Computed values

compound & symmetry & system & functional & result \\
\hline
Mg$_{2}$ZnS$_{3}$ & Cc & V$_{Mg}$, site 4a at 0 0.08 0 & HSE06 & transition level above valence band (+3/+2) 0.50 eV; transition level below conduction band (+3/+2) 3.60 eV; transition level above valence band (0/-2) 1.62 eV; transition level below conduction band (0/-2) 2.48 eV \\
Sm$_{5}$Tl$_{3}$ & I4/mcm & (100) facet, Sm termination above Tl & r2SCAN & surface energy 1.14 J/m2 \\
ZnAlSbTe & R3m & H$_{i}$, in the growth that favours it most & r2SCAN+rVV10 with HSE06 band edges & formation energy with Fermi level in mid gap 1.72 eV \\
Sr$_{2}$LaMg$_{9}$ & R$\bar{3}$m & (0001) facet, half a plane of Mg termination above Sr & r2SCAN & work function 2.69 eV \\